## O-capped TiN(111), 1 ML O at next-layer N sites, H on one O in three, band of the Mo-Cl stretch of Cl bonded to Mo (mixed with the motion of the slab's own bonds; one mode per cell) at the reacting site after the step O-H* + MoO2Cl2 → O-MoO2Cl* + HCl, cell area 0.9 nm²
DFT (PBEsol) results
remark: an idealized termination; the product may have lower forms
average length of the bonds undergoing the stretching vibration: 2.239 Å

## platinum dialuminide [No. 225], CaF2-type lattice, uniaxial strain perpendicular to (111), no lateral (Poisson) relaxation
DFT (r2SCAN) results
in-plane normal stress along [1-10] at maximum stress (tension positive): 12.7 GPa
in-plane normal stress component orthogonal to [1-10] at the stress maximum (positive if tensile): 12.7 GPa
minimum Pt–Al distance at maximum stress among atoms that are neighbors in the unstrained crystal: 2.65 Å
maximum Pt–Al bond length at peak stress (bonds as defined in the unstrained crystal): 3.03 Å
smallest aluminum–aluminum separation at maximum stress between atoms that were neighbours at zero strain: 3.09 Å
largest separation of initially neighboring aluminum atoms at the highest stress reached: 3.25 Å

## a-In–Ga–Zn–O with cation ratio In:Ga:Zn = 5:1:6, O atom (bonded to 2 In and 2 Zn at 1.92 to 2.52 Å), pristine, quenched model 7
LAK on r2SCAN geometries results
remark: such values missed their lab check; a learned potential made the glass
¹⁷O quadrupole coupling constant (C_Q): 3.30 MHz

## ruthenium [No. 225], fully relaxed (111)[1-10] shear deformation
DFT (r2SCAN) results
strain energy at 1.4% shear strain: 1.3 meV per atom
strain energy at 3.5% shear strain: 7.9 meV per atom
strain energy at 7% shear strain: 31.6 meV per atom

## ordered Hf<sub>0.5</sub>Zr<sub>0.5</sub>O<sub>2</sub> [No. 7], N interstitial, μ<sub>tot</sub>(q = +4) = 1 μB, μ<sub>tot</sub>(q = +3) = 0 μB, q = +3 in a metastable atomic configuration
HISS results
remark: one charge is never the lowest (negative U); an unsure charge correction
mass-weighted displacement ΔQ between charge states +4 and +3: 3.12 amu^½ Å
max. atomic displacement, +4/+3: 0.40 Å

## amorphous Ga-Zn-O with Ga:Zn = 1:1, Ga atom (with a share of the trapped electrons; neighbours O at 1.85, 1.86 and 2.13 Å; nearest metal Ga at 2.41 Å; 2.76 Å from the defect) at interstitial H (charge -1; as a hydroxyl; nearest metals Zn at 2.2 Å, Zn at 2.5 Å, Ga at 2.7 Å, Ga at 2.8 Å and Ga at 3.0 Å)
DFT (r2SCAN) results
remark: such values missed their lab check; a learned potential made the glass; metals trap two of the electrons
gallium-71 quadrupolar coupling C_Q: 34.4 MHz
quadrupolar asymmetry: 0.70

## polar orthorhombic (Pca21) Hf0.5Zr0.5O2 with La on 6.25% of the cation sites and H on 3.12% of the anion sites, stress-free, one quasi-random Hf15Zr15La2O62H2 cell, single domain, axis 1 the long one and 3 along the polarization as counted from fluorite
r2SCAN+rVV10 results
remark: not checked against measurements
piezo coefficient d33: -2.8 pm/V
piezo coefficient d31: -2.7 pm/V
piezo coefficient d32: -2.4 pm/V
piezo coefficient d15: -2.9 pm/V
piezo coefficient d24: 6.6 pm/V
clamped-film piezoelectric coefficient d33,f along c: -4.41 pm/V

## ferroelectric orthorhombic hafnium oxide, O-site N, oxygen site having 3 hafnium neighbours, mean distance 2.10 Å, excess of spin-up over spin-down worth 1 μB at charge 0 and 0 μB at charge -1, charge -1 relaxed to a metastable form
DFT (r2SCAN) results
remark: such barriers missed their lab check, and real ones can be far lower
classical electron capture barrier at charge 0 from the configuration coordinate diagram: 1.15 eV
Marcus barrier for electron capture in charge state 0: 1.11 eV
activation barrier for capture of a hole at charge -1, Marcus model: 0.05 eV

## cubic SrTiO3 [Pm-3m], Ir on Ti's site
r2SCAN with HSE06 band edges results
remark: a further charge may be stable
q<sub>max</sub> (stable charge states): 3 e
lowest thermodynamically stable charge state: -1 e

## amorphous In-Ga-O with In:Ga = 2:1, 108 O atoms, pristine, quenched model 8
LAK on r2SCAN geometries results
remark: such values missed their lab check; a learned potential made the glass
overall mean magnitude of the ¹⁷O NMR quadrupolar coupling C_Q: 3.21 MHz
mean absolute value of C_Q (e²qQ/h) for ¹⁷O at the 43 sites bound to 3 metal centres: 4.37 MHz
mean absolute value of C_Q (e²qQ/h) for ¹⁷O at the 64 sites bound to 4 metal centres: 2.45 MHz

## reaction MoCp2Cl2* → MoCp2Cl* + Cl* on Mo(110) precovered with 11.4 O per nm², surface cell area 1.75 nm²
harmonic transition-state theory on r2SCAN+rVV10//rev-vdW-DF2 results
remark: the same calculation in rev-vdW-DF2 missed its lab check on clean surfaces' barriers; the layer has a lower arrangement that the search missed; the barrier may be far too high, as the path may not begin at the reactant's lowest pose; the layer rearranges into a higher form than its reference, and a lower one may exist; any barrier to entering the layer is left out; no saddle was found on the path; may be too fast, as any rise to the separated fragments isn't counted
log10(reaction probability per collision from the gas) at 300 °C, site blocking by the layer ignored: 0.0

## a-In–Ga–Zn–O with cation ratio In:Ga:Zn = 1:1:4, O atom (bonded to 1 In, 1 Ga and 2 Zn; 2.78 Å from the defect) at an O vacancy holding one H (charge -1; as H on metal; the missing O was bonded to 1 In and 2 Zn; nearest metals Zn at 1.6 Å, Zn at 1.8 Å, In at 1.8 Å, In at 2.8 Å and Zn at 2.8 Å)
LAK on r2SCAN geometries results
remark: such values missed their lab check; a learned potential made the glass; metals trap two of the electrons, and in HSE06 such forms are almost never as stable as charge +1
¹⁷O quadrupole coupling constant (C_Q): 2.96 MHz

## monolayer PbGeSSe in the SnS structure (Ge, Se above, Pb, S below), structure relaxed starting from a polar configuration
r2SCAN+rVV10 results
remark: not checked against measurements
lattice constant along the armchair (AC) axis: 4.321 Å
lattice parameter in the zigzag direction: 4.031 Å
vertical centre-to-centre distance between the highest and lowest atoms: 2.73 Å
armchair-axis polar displacement δ of the metal atoms: 0.336 Å
2D electric polarization in the plane of the sheet: 290 pC/m
electric potential of the vacuum above relative to the vacuum below: -1.259 V

## C-type yttrium oxide, Y-site Ge complexed with O-site N, charge -1, spin 1/2, on the Y site with 6 O at a mean 2.28 Å, about C1 symmetry, nucleus: O with 3 Y at 2.13 to 2.22 Å, 2.98 Å from the atom with the most spin
PBEsol on HSE06 geometries results
remark: this charge is never the stable one
isotropic part of the ¹⁷O hyperfine tensor: -29.4 MHz
¹⁷O anisotropic HFCC A<sub>aniso</sub> (A∥ = A<sub>iso</sub> + 2A_aniso): -7.17 MHz
e²qQ/h for ¹⁷O: -1.62 MHz
integrated spin magnetization in the atom's Voronoi volume: 0.063 electrons

## IGZO [No. 10], Ga-site Re, Ga and Zn ordered in rows, charge +1, spin 3/2, about C1 symmetry, nucleus: Ga with 4 O at 1.88 to 1.92 Å, 3.18 Å from the atom with the most spin
PBEsol on HSE06 geometries results
⁶⁹Ga quadrupole coupling constant: -11.2 MHz
integrated spin magnetization in the atom's Voronoi volume: 0.018 electrons

## 4H-SiC [P63mc], P on Si's site next to vanadium (V, which isn't a vacancy) on Si's site, 4H polytype, charge +1, spin 1/2, on the quasi-cubic site of Si and the quasi-cubic site of Si, about C1 symmetry, nucleus: Si with 4 C at 1.88 to 1.89 Å, 3.06 Å from the atom with the most spin
DD-PBE0 on HSE06 geometries results
integrated spin magnetization in the atom's Voronoi volume: 0.009 electrons

## NaCl-type ZnO with Co substituting 8.33% of the cations, relaxed lattice parameters and positions (zero stress), one Zn<sub>44</sub>Co<sub>4</sub>O<sub>48</sub> SQS, no configurational averaging
DFT (r2SCAN) results
remark: not checked against measurements
cell parameter a: 4.265 Å

## F⁻-mediated scission of the Si-Si σ bond in SiH<sub>3</sub>-SiH<sub>3</sub> in water (cluster model of silicon), 6 extra explicit H2O, [etchant] = 1 M, associative pathway
PBE0-D3(BJ)/SMD//B3LYP-D4 results
remark: this method missed its lab check; no saddle was found, so a constrained structure stands in for it
free energy of the second transition state (Si–Si bond breaking) with respect to the isolated reactants at 25 °C: 93.3 kJ/mol
G(TS3, Si-O forming) − G(separated reactants) at 25 °C: 93.0 kJ/mol

## decomposition of CH<sub>3</sub>OH* to CH<sub>2</sub>OH* + H* over Ir(211) in the presence of coadsorbed cyclopentadienyl (Cp) at 1.6 nm⁻², surface cell area 1.82 nm²
harmonic transition-state theory on r2SCAN+rVV10//rev-vdW-DF2 results
remark: the same calculation in rev-vdW-DF2 missed its lab check on clean surfaces' barriers
log₁₀ of the forward rate constant k<sub>f</sub> (s⁻¹) at 200 °C: 9.2
log₁₀ of the forward rate constant k<sub>f</sub> (s⁻¹) at 300 °C: 9.8
log₁₀ of the forward rate constant k<sub>f</sub> (s⁻¹) at 400 °C: 10.3
log10 of the site-normalized backward rate constant in s⁻¹ at unit coverages, 300 °C: 1.8
log10(reaction probability per collision from the gas) at 300 °C, site blocking by the layer ignored: 0.0

## elementary step AlCl3* → AlCl2* + Cl* on NiAl(110) (Al/Ni termination, PF3 precoverage 3.2 nm⁻²), 0.94 nm² cell
optB88-vdW//rev-vdW-DF2 results
remark: the same calculation in rev-vdW-DF2 missed its lab check on clean surfaces' barriers
activation barrier relative to the adsorbed reactant: 0.31 eV
E<sub>TS</sub> − E(gas-phase reactant): -1.10 eV
ΔE<sub>TS</sub> relative to the clean surface (gas-phase reference for both): 0.23 eV

## a-In–Ga–Zn–O with cation ratio In:Ga:Zn = 4:1:1, O atom (neighbours Ga at 1.93 Å (which has 4 O), Ga at 2.08 Å (4 O), In at 2.13 Å (6 O), In at 2.21 Å (6 O); 2.58 Å from the defect) at interstitial H (charge -1; as H on metal; nearest metals Ga at 1.6 Å, In at 2.8 Å, In at 3.1 Å, In at 3.3 Å and Ga at 3.3 Å)
r2SCAN ΔSCF results
remark: not checked against measurements; a learned potential made the glass; usually not the lowest form at this charge; without the cell's charged background, about 0.2 eV higher per unit of positive charge
ΔBE(O 1s) relative to the O mean in the defect-free film: -0.10 eV

## dimerized Ge(100)-(2×1) with one terminal Ge-H bond per dimer atom, etch step (*Ge)2(*GeH)Ge• + CH3F(g) → (*Ge)2(*GeH)GeF + CH3(g) (the dangling bond taking F from CH3F), 1.28 nm² surface cell
transition-state theory on HSE06-D3(BJ)//r2SCAN+rVV10 results
remark: this method missed its lab check on barriers; semilocal DFT tends to lower or remove radicals' barriers
log10(r/s⁻¹) for barrier crossing per vacant site from the gas at 1 Torr and 25 °C: -13.4
log10(r/s⁻¹) for barrier crossing per vacant site from the gas at 1 Torr and 250 °C: -5.8
log10(r/s⁻¹) for barrier crossing per vacant site from the gas at 1 Torr and 600 °C: -1.5
log10 k (k in s⁻¹, reaction from the adsorbed state, 25 °C): -7.1
log10 k (k in s⁻¹, reaction from the adsorbed state, 250 °C): 1.5

## bare Ta(110), ordered monolayer of the alcohol C18H38O (R-OH → RO* + ½ H2, R = octadecyl), 4.35 molecules per nm², 1 per cell
r2SCAN+rVV10 on rev-vdW-DF2 geometries results
remark: not checked against measurements
average reaction energy per adsorbate (uncoated surface and gas as reference, negative = favourable): -3.77 eV
bare-surface work function Φ<sub>0</sub>: 5.00 eV

## additional Cl atom in a-Ir<sub>45</sub>Ta<sub>55</sub>, in one cell, at the highest saddle of the easiest endless path, with nearby atoms Ta 2.33, Ta 2.36, Ta 2.38, Ta 2.46, Ir 2.51 Å away, without zero-point energy
DFT (r2SCAN) results
remark: not checked against measurements; an unconverged hop may be higher; for H in metallic glasses such barriers are mostly above the measured ones; a learned potential made the glass
E<sub>a</sub>,perm (per atom, vs. Cl<sub>2</sub> gas): 3.86 eV